| Compound | Symmetry | Method | Remark | Magnetic moment per atom [μ_B/atom] |
|---|---|---|---|---|
| Na3Sm2Er3Cl18 | Pm, No. 6 | r2SCAN+rVV10 | 4f moments left out | 0.00 |
| SrPt | Cmcm, No. 63 | r2SCAN+rVV10 | - | 0.00 |
| Cs2Cu9Se6 | P2/m, No. 10 | r2SCAN | - | 0.00 |
| Rh2PtCu | R3m, No. 160 | r2SCAN | the magnetic order is undecided | 0.00 |
| WSeS | P-3m1 | r2SCAN+D4 | - | 0.00 |
| Al2CCl2 | R-3m, No. 166 | optB86b-vdW | - | 0.00 |
| La2Ni2In | P4/mbm, No. 127 | r2SCAN | - | 0.00 |
| ScInO3 | R3c, No. 161 | r2SCAN | - | 0.00 |